Calculated properties

Compound; Case; Method; Remark; Result
gaseous TeMe(NEt2); name: (diethylamido)(methyl)tellurium; CCSD(T)//ωB97X-D3(BJ); "not checked against measurements; the ion is at best metastable"; adiabatic ionisation energy 7.02 eV
gaseous PH2(NiPr2); name: (diisopropylamino)phosphine; PBE0-D3(BJ)//ωB97X-D3(BJ); "not checked against measurements; the ion is at best metastable"; adiabatic ionisation energy 7.28 eV
gaseous As(NEtMe)(OH); name: (ethylmethylamido)(hydroxo)arsenic; ωB97M-V//ωB97X-D3(BJ); not checked against measurements; adiabatic ionisation energy 6.19 eV
gaseous Cr(CO)3(PH3); name: tricarbonyl(phosphine)chromium; ωB97M-V//ωB97X-D3(BJ); "not checked against measurements; a ground state's spin is unsure"; adiabatic ionisation energy 5.64 eV
gaseous CdF2; name: cadmium difluoride; r2SCAN-D4//ωB97X-D3(BJ); "not checked against measurements; this method's vertical and adiabatic electronic energies are in an impossible order, so at least one is poor"; adiabatic ionisation energy 12.61 eV
gaseous ScPhCl2; name: dichloro(phenyl)scandium; r2SCAN-D4//ωB97X-D3(BJ); not checked against measurements; "adiabatic ionization energy (rearranged cation) 7.87 eV; EA (vertical) 1.01 eV; adiabatic electron affinity including structural rearrangement of the anion 1.44 eV; vertical detachment energy of the rearranged anion 1.73 eV"
gaseous BMe2(NiPr2); name: (diisopropylamino)dimethylborane; B2GP-PLYP-D3(BJ)//ωB97X-D3(BJ); not checked against measurements; adiabatic ionisation energy 7.86 eV
gaseous Te(NEtMe)2; name: bis(ethylmethylamido)tellurium; ωB97M-V//ωB97X-D3(BJ); "not checked against measurements; the ion is at best metastable"; adiabatic ionisation energy 7.00 eV
gaseous PtCl(tmeda); name: chloro(tetramethylethylenediamine)platinum; ωB97M-V//ωB97X-D3(BJ); not checked against measurements; adiabatic ionisation energy 5.93 eV
gaseous PH(NiPr2); name: (diisopropylamido)hydridophosphorus; ωB97M-V//ωB97X-D3(BJ); not checked against measurements; adiabatic ionisation energy 6.31 eV
gaseous ScH(NEtMe); name: (ethylmethylamido)hydridoscandium; ωB97M-V//ωB97X-D3(BJ); not checked against measurements; adiabatic ionisation energy 5.56 eV
gaseous V(NtBu)I3; name: (tert-butylimido)triiodovanadium; PBE0-D3(BJ)//ωB97X-D3(BJ); not checked against measurements; adiabatic ionisation energy 8.68 eV
gaseous V(NtBu)H3; name: (tert-butylimido)trihydridovanadium; ωB97M-V//ωB97X-D3(BJ); "not checked against measurements; unsure, as CCSD(T) disagrees; spin-contaminated; lacks the spin-orbit correction"; adiabatic ionization energy (rearranged cation) 6.17 eV
gaseous SnCl2(NMe2); name: dichloro(dimethylamido)tin; r2SCAN-D4//ωB97X-D3(BJ); "not checked against measurements; the ion is at best metastable"; adiabatic ionisation energy 8.15 eV
gaseous As(NH2)(OtBu); name: amido(tert-butoxo)arsenic; ωB97M-V//ωB97X-D3(BJ); not checked against measurements; adiabatic ionisation energy 6.29 eV
gaseous PtCp2; name: bis(cyclopentadienyl)platinum; B2GP-PLYP-D3(BJ)//ωB97X-D3(BJ); this method's mean absolute error is over its lab check's limit; adiabatic ionisation energy 5.97 eV
gaseous PdCp2; name: bis(cyclopentadienyl)palladium; B2GP-PLYP-D3(BJ)//ωB97X-D3(BJ); "not checked against measurements; a ground state's spin is unsure; a structure keeps a stray imaginary mode"; adiabatic ionisation energy 5.63 eV
gaseous Sb(NCO)2; name: bis(isocyanato)antimony; ωB97M-V//ωB97X-D3(BJ); not checked against measurements; adiabatic ionisation energy 7.99 eV